transition-state theory on r2SCAN+rVV10 (no better than guessing on published processes) predicts that the initial uptake of tetrakis(dimethylamido)hafnium after the inhibitor (dimethylamino)trimethylsilane (100 Pa; a layer with a one-molecule gap in each cell wherever it stays) on bare W(110) versus 4H-SiC(0001), with one OH on each top Si atom (precursor pressure of 10 Pa) (remark: this method missed its lab check on sticking probabilities; first steps on ideal surfaces, not a film's selectivity; this approach missed its lab check on selectivity; uptake on W(110) may be too high; uptake on hydroxylated SiC may be too high) has a log10 of the uptake rate on W(110) over that on hydroxylated SiC at 150 °C of 0.0, a log10 of the uptake rate on W(110) over that on hydroxylated SiC at 250 °C of 0.4 and a log10 of the uptake rate on W(110) over that on hydroxylated SiC at 350 °C of 2.0.